First-principles data

SnPdPtMg in F-43m, No. 216 by PBEsol -> intrinsic resistivity at 300 K 17.3 μΩ cm
Ti<sub>2</sub>ZrS<sub>2</sub>Se<sub>4</sub> in P3m1, No. 156 by r2SCAN+D3(BJ) -> electronic density of states near the Fermi level (within about 0.2 eV) 0.130 states/eV per atom